Calculated properties

| formula | case | method | remark | result |
|---|---|---|---|---|
| non-crystalline InGaZnO4 formed by cooling at 3 kelvin per picosecond | In atom (bonded to 5 O at 2.08 to 2.18 Å), pristine structure from quench run 8 | LAK on r2SCAN geometries | such values missed their lab check, which had only other elements; a learned potential made the glass | quadrupole coupling C_Q of ¹¹⁵In 215 MHz |
| amorphous In2O3 | In atom (bonded to 6 O at 2.13 to 2.29 Å), defect-free, quenched sample 3 | LAK on r2SCAN geometries | such values missed their lab check, which had only other elements; a learned potential made the glass | quadrupole coupling C_Q of ¹¹⁵In 161 MHz |
| a-In-Ga-O (cation ratio In:Ga = 3:1) | In atom (bonded to 5 O at 2.00 to 2.25 Å), pristine structure from quench run 2 | LAK on r2SCAN geometries | such values missed their lab check, which had only other elements; a learned potential made the glass | quadrupole coupling C_Q of ¹¹⁵In -121 MHz |
| a-In-Zn-O (cation ratio In:Zn = 1:1) | In atom (bonded to 5 O; 3.91 Å from the defect) at an O vacancy (charge 0; the missing O was bonded to 4 In; nearest metals In at 1.9 Å, In at 2.1 Å, In at 2.2 Å, In at 2.4 Å and Zn at 3.5 Å) | HSE06 on r2SCAN geometries | such values missed their lab check, which had only other elements; a learned potential made the glass; it may ionize in a larger cell | quadrupole coupling C_Q of ¹¹⁵In 213 MHz |
| amorphous In-Ga-Zn oxide (In:Ga:Zn = 3:1:2) | In atom (bonded to 5 O; 3.68 Å from the defect) at an O vacancy holding two H (charge 0; as two H on metals; the missing O was bonded to 4 In; nearest metals In at 1.9 Å, In at 2.2 Å, In at 2.4 Å, In at 2.4 Å and Ga at 3.4 Å) | LAK on r2SCAN geometries | such values missed their lab check, which had only other elements; a learned potential made the glass | quadrupole coupling C_Q of ¹¹⁵In -85 MHz |
| amorphous indium gallium zinc oxide with an atomic ratio of In:Ga:Zn = 4:2:3 | In atom (bonded to 6 O; 2.91 Å from the defect) at interstitial H (charge +1; as a hydroxyl; nearest metals Zn at 2.3 Å, Zn at 2.4 Å, Zn at 2.8 Å, In at 2.9 Å and Zn at 2.9 Å) | LAK on r2SCAN geometries | such values missed their lab check, which had only other elements; a learned potential made the glass | quadrupole coupling C_Q of ¹¹⁵In -260 MHz |
| amorphous indium gallium zinc oxide with an atomic ratio of In:Ga:Zn = 3:1:1 | In atom (bonded to 5 O; 3.22 Å from the defect) at an O vacancy holding one H (charge -1; as H on metal; the missing O was bonded to 2 In and 1 Zn; nearest metals In at 1.6 Å, In at 2.1 Å, In at 2.2 Å, Zn at 2.6 Å and Zn at 3.1 Å) | HSE06 on r2SCAN geometries | such values missed their lab check, which had only other elements; a learned potential made the glass; it may ionize in a larger cell; metals trap two of the electrons, and in HSE06 such forms are almost never as stable as charge +1 | quadrupole coupling C_Q of ¹¹⁵In -336 MHz |
| amorphous indium gallium zinc oxide with an atomic ratio of In:Ga:Zn = 5:1:3 | In atom (bonded to 6 O; 3.58 Å from the defect) at an O vacancy (charge 0; the missing O was bonded to 2 In, 1 Ga and 1 Zn; nearest metals Ga at 1.8 Å, In at 2.1 Å, In at 2.1 Å, Zn at 2.5 Å and Ga at 3.5 Å) | r2SCAN | such values missed their lab check, which had only other elements; a learned potential made the glass; the sign means little, as η is near 1 | quadrupole coupling C_Q of ¹¹⁵In -73 MHz; field-gradient asymmetry η 0.91 |
| amorphous In-Ga-Zn oxide (In:Ga:Zn = 1:2:1) | In atom (bonded to 5 O; to 6 O without the defect; 3.91 Å from the defect) at an O vacancy (charge 0; the missing O was bonded to 3 Ga; nearest metals Ga at 1.5 Å, Ga at 1.7 Å, Ga at 2.6 Å, Ga at 3.4 Å and Zn at 3.4 Å) | HSE06 on r2SCAN geometries | such values missed their lab check, which had only other elements; a learned potential made the glass | quadrupole coupling C_Q of ¹¹⁵In 201 MHz |
| amorphous indium gallium zinc oxide with an atomic ratio of In:Ga:Zn = 10:1:1 | In atom (bonded to 6 O at 2.17 to 2.25 Å), pristine structure from quench run 4 | LAK on r2SCAN geometries | such values missed their lab check, which had only other elements; a learned potential made the glass | quadrupole coupling C_Q of ¹¹⁵In 152 MHz |
| a-In-Zn-O (cation ratio In:Zn = 5:1) | In atom (bonded to 4 O; 3.02 Å from the defect) at an O vacancy (charge +2; the missing O was bonded to 3 In and 1 Zn; nearest metals Zn at 2.5 Å, In at 2.6 Å, In at 2.7 Å, In at 2.7 Å and In at 3.0 Å) | LAK on r2SCAN geometries | such values missed their lab check, which had only other elements; a learned potential made the glass | quadrupole coupling C_Q of ¹¹⁵In 286 MHz |
| amorphous In-Ga-Zn oxide (In:Ga:Zn = 5:1:6) | In atom (bonded to 5 O; 3.13 Å from the defect) at interstitial H (charge +1; as a hydroxyl; nearest metals Zn at 2.5 Å, In at 2.6 Å, In at 2.7 Å, In at 3.1 Å and Ga at 3.2 Å) | LAK on r2SCAN geometries | such values missed their lab check, which had only other elements; a learned potential made the glass | quadrupole coupling C_Q of ¹¹⁵In 144 MHz |